Calculations on the reaction (O)2BCl* + H2O → (O)2B(OH)* + HCl (co-reactant's ligand exchange; following O-H* + BCl3 → O-BCl2* + HCl and then O-H* + O-BCl2* → (O)2BCl* + HCl; the grafted B is bonded to two O of the surface) on amorphous SiO2 with 4.1 OH per nm² (1.45 nm² cell) with transition-state theory on rev-vdW-DF2//r2SCAN+rVV10 (remark: r2SCAN+rVV10 missed its lab check on barriers; one patch of a glass that a learned potential made) yield a log10 of the rate constant of crossing the barrier in s⁻¹ (from the adsorbed state, 300 °C) of 9.8 and a log10 of the rate constant of crossing the barrier in s⁻¹ (from the adsorbed state, 400 °C) of 10.2.